Computed values

With rev-vdW-DF2, we obtain for an ordered monolayer of the carboxylic acid C19H38O2 (R-COOH → RCOO* + ½ H2, R = octadecyl) on bare θ-TaN(0001), ending in Ta (4.48 molecules per nm², 1 per cell) (remark: not checked against measurements) a φ (uncoated substrate) of 5.30 eV.
Calculations on atomic Zr adsorbed on Al-terminated D023-ZrAl3(110) with r2SCAN+rVV10//rev-vdW-DF2 (remark: the same calculation in rev-vdW-DF2 missed its lab check) yield a formation energy with solid elemental Zr as reference of 0.43 eV.
With HSE06 hybrid DFT, we obtain for the point defect Ba(In) in ordered In0.5Al0.5P (#115) (remark: a charge may not be stable; not checked against measurements) an emission FWHM at room temperature for electron capture in charge state 0 of 0.30 eV.
With HSE06 hybrid DFT, we obtain for Hf(Al)-Ge(Al) in w-AlN (charge +1, spin 1/2, about C1 symmetry, nucleus: Al with 4 N at 1.88 to 1.89 Å, 3.16 Å from the atom with the most spin) (remark: this charge is never the stable one) a ²⁷Al CQ of 2.02 MHz, a quadrupolar asymmetry parameter ηQ of 0.59, a site spin magnetisation (Voronoi-cell integration) of 0.012 electrons, a s-orbital spin population in the atom's PAW sphere of 0.003 electrons, an atomic p spin population ρp (PAW sphere) of 0.004 electrons and a d contribution to the site's PAW-sphere spin magnetisation of 0.001 electrons.
Calculations on the SiHCl3* → SiHCl2* + Cl* step on a NiSi(111) slab with Ni/Si termination and 0.6 iPr-dad per nm² already adsorbed (1.54 nm² cell, iPr-dad: 1,4-diisopropyl-1,4-diazabutadiene) with rev-vdW-DF2 (remark: this method missed its lab check on clean surfaces' barriers; the path may rise further; only an estimate, as no saddle converged) yield a forward activation barrier from the adsorbed reactant of 0.28 eV and a reverse activation barrier from the separately adsorbed products of 1.79 eV.
With r2SCAN-D4//ωB97X-D3(BJ), we obtain for the gas-phase dissociative electron attachment e⁻ + MgCp(vinyl) → MgCp + C2H3⁻ (remark: not checked against measurements) a thermochemical threshold at 0 K of 2.34 eV.
Calculations on I(ads) on Rh(111) with 1.9 C5H4Et(ads) per nm² already present (slab cell with a surface area of 1.57 nm²) with r2SCAN+rVV10//rev-vdW-DF2 (remark: the same calculation in rev-vdW-DF2 missed its lab check on clean surfaces; the slab's lower magnetic state isn't used) yield an E_ads (negative if bound) of -3.49 eV.
With r2SCAN meta-GGA, we obtain for an O atom (bonded to 4 In; 3.09 Å from the defect) at interstitial H (charge +1; as a hydroxyl; nearest metals In at 2.6 Å, In at 2.6 Å, In at 2.7 Å, Zn at 2.8 Å and Zn at 2.9 Å) in amorphous In-Zn oxide (In:Zn = 2:1) (remark: such values missed their lab check; a learned potential made the glass) a ¹⁷O quadrupole coupling constant (C_Q) of 2.78 MHz and a ηQ of 0.16.
With B3LYP-D4/C-PCM, we obtain for the fifth transition state in the aqueous cleavage of the Ge-N bond of GeF3-NH2 (a cluster model of the oxidised surface of a nitride of Ge) by H2O2 (keeping its O-O bond) (3 further explicit waters, etchant at 1 mol/L, associative path; at this point: Ge-N breaks and H transfer) a Ge-N bond distance (bond to the leaving group) of 2.818 angstrom and an absolute value of the imaginary frequency of 157 cm-1.
With TASK on r2SCAN geometries, we obtain for Cd-doped GaAlAs2 (P-4m2, 6.25% of Ga sites substituted, 6.8×10²⁰ cm⁻³) (neutral dopants arranged periodically in an ordered alloy, fixed undoped r2SCAN cell, without spin-orbit interaction) (remark: not checked against measurements) an E(lowest split CBM level, doped) − E_CBM(undoped) of 0.036 eV, a Bloch spectral weight of the lowest-lying level of the split CB edge of 49 %, a doping-induced shift of the second-lowest level of the split conduction band edge of 0.085 eV, a spectral weight of the second-lowest sublevel of the split CBM of 33 %, a doping-induced conduction band edge shift ΔEc for the third split level from the bottom of 0.501 eV and a SW of the third-lowest conduction-band-edge sublevel of 10 %.
Calculations on V(B)-Si(B) in h-BN (at the measured lattice, charge -1, spin 1/2, about C1 symmetry, nucleus: N with 3 B at 1.44 to 1.47 Å, 2.44 Å from the atom with the most spin) with r2SCAN on HSE06 geometries yield a quadrupolar coupling constant CQ for nitrogen-14 of -0.10 MHz and a site spin magnetisation (Voronoi-cell integration) of 0.031 electrons.
Calculations on gaseous GaMe2(hmds) (name: (bis(trimethylsilyl)amido)dimethylgallium) with ωB97M-V//ωB97X-D3(BJ) yield a vertical ionization potential of 8.31 eV.
With HISS, we obtain for the point defect Os(Ti) in antiferrodistortive SrTiO3 (N↑ − N↓ equivalent to 1 μB at q = +3 and 2 μB at q = +2) (remark: depends on the cell's size; may include a distortion of the host itself) a mass-weighted displacement ΔQ between charge states +3 and +2 of 1.53 amu^½ Å and a maximum displacement of any atom between the q = +3 and q = +2 geometries of 0.07 angstrom.
With ωB97X-D3(BJ), we obtain for the initial complex of TaH3Cl2 with SiH4 on the gas-phase ligand-exchange pathway to TaH4Cl + SiH3Cl (singlet state) a relative entropy at 298 K and 1 bar (vs. separated reactants) of -132.2 J/(mol K), a length of the additional Ta-Si bond between the two reactants of 3.19 angstrom, a Mayer bond index of the additional Ta–Si bond joining the two reactants of 0.19 and a Hirshfeld charge of the first reactant fragment of -0.08 e.
With RPBE on r2SCAN geometries, we obtain for vacancy-mediated Be diffusion in NbAl3 (#139) (occupying the Al lattice site, associated with a missing Al atom) (remark: not checked against measurements) a solute–vacancy binding energy (positive = attractive) of -0.09 eV.
With HSE06 (partly with r2SCAN force constants) + T-matrix and Boltzmann transport, we obtain for the point defect Zn(i) in beta-Si3N4 (defect charge q = 0, orientation-averaged) (remark: the same calculation in r2SCAN missed its lab check; this method makes the pure crystal's conductivity far too high; rough, as an atom is too loosely held to be harmonic) a lattice thermal conductivity at room temperature for a defect concentration of 1 × 10¹⁷ cm⁻³ of 204 W/(m·K), a phonon heat conductivity for 1 × 10¹⁸ defects per cubic centimetre at room temperature of 202 W/(m·K), a phononic thermal conductivity at room temperature with 1 × 10¹⁹ defects per cubic centimetre of 184 W/(m·K), a phononic thermal conductivity at room temperature with 1 × 10²⁰ defects per cubic centimeter of 117 W/(m·K) and a phononic thermal conductivity at room temperature with 1 × 10²¹ defects per cubic centimetre of 45.0 W/(m·K).
With r2SCAN meta-GGA, we obtain for the point defect S(As) in zinc-blende AlAs (charge-state-specific ground-state geometry) (remark: not checked against measurements) a principal value of the isotropic elastic dipole tensor, P, for q = +1 and EF = E_VBM (positive = expansive) of -2.6 eV.
With DFT (PBEsol), we obtain for Ba- and Mo-codoped o-ZrO2 (Pca2₁), Ba at 3.12% and Mo at 3.12% of the cation sublattice (0 GPa, one Zr30BaMoO64 quasirandom supercell, lowest of the unconstrained ferroelectric switching paths found, 32 formula units) (remark: not checked against measurements) an energy barrier for polarization reversal of 13.8 meV per formula unit.
Calculations on substitutional Zr on the Si site at the 30° Shockley partial dislocation in Si (#227) (Burgers vector 1/6⟨112⟩, line along ⟨110⟩, glide plane (111), core structure: glide set, with its core atoms paired along the line, one defect per 15.4 Å of line) with HSE06 on r2SCAN geometries (remark: the same calculation in r2SCAN missed its lab check) yield a binding energy to the dislocation (positive = attractive) at a Fermi level 0.16 eV above the VBM of 1.17 eV and a binding energy to the dislocation (positive = attractive) at a Fermi level 1.11 eV above the VBM of 1.17 eV.
With ωB97M-V//r2SCAN+rVV10, we obtain for the reaction O-H* + O-La(C5H5)2* → (O)2La(C5H5)* + CpH (later ligand exchange; following O-H* + LaCp3 → O-La(C5H5)2* + CpH; the grafted La is bonded to one O and two OH of the surface) on hexagonal La2O3(0001) hydroxylated to 10.0 OH/nm² (in-plane supercell area 1.20 nm²) (remark: not checked against measurements) a reaction energy including product desorption of 2.00 eV, a ΔE_rxn (separated products, best site found) of 1.97 eV, a reaction energy to the adsorbed products, before desorption of 1.21 eV and an energy required to desorb the gaseous product of 0.79 eV.
Calculations on the reaction MoOBr4* → MoBr4* + O* on Mo/Si-terminated tetragonal MoSi2(110) with r2SCAN+rVV10//rev-vdW-DF2 (remark: the same calculation in rev-vdW-DF2 missed its lab check) yield a forward activation barrier from the adsorbed reactant of 0.55 eV and an ETS relative to the gas-phase reactant of -5.24 eV.
Calculations on the point defect Cd(Sc) in Al3Sc (#221) with r2SCAN meta-GGA (remark: not checked against measurements) yield a Cd impurity formation energy, referenced to bulk Cd and bulk Sc of 3.51 eV.
Calculations on the band of the rock of CH3 bonded to C (mixed with the C-C stretch of CH3 bonded to C; the lower in wavenumber of 2 such; one mode per cell) at the reacting site before the step O-H* + O-SiH2(NEt2)* → (O)2SiH2* + HNEt2 (earlier: SiH2(NEt2)2 binds at O-H and loses NEt2 as HNEt2) on amorphous InGaZnO4 with 6.9 OH per nm² (1.2 nm² cell) with DFT (PBEsol) (remark: not checked against measurements; one small patch, and a learned potential made the glass) yield a per-cell infrared absorption intensity for light polarized normal to the surface of 0.5 km/mol.
Calculations on a neutral Ca atom on Al's site in clean AlN(10-10) surface (in-plane supercell area 1.23 nm²) with rev-vdW-DF2//r2SCAN+rVV10 (remark: r2SCAN+rVV10 missed its lab check; includes a rearrangement of the surface) yield a surface segregation energy from the 6th atomic layer, negative if favorable of -3.16 eV, an E_seg (layer 6 → layer 2), negative if favorable of -0.49 eV, a 6th-to-3rd-layer segregation energy, negative when segregation is favoured of -0.55 eV and a segregation energy from the sixth to the fourth atomic layer, negative if favourable of -0.27 eV.